| Crystal | Symmetry | System | Theory | Result |
|---|---|---|---|---|
| NiRu7Si12 | C222 | - | mTASK | density of states within about 0.4 eV of the Fermi level 0.289 states/eV per atom |
| TaNbMoMn | P4mm | (110) surface, 13.2 Å film | DFT (PBEsol) | work function 4.57 eV |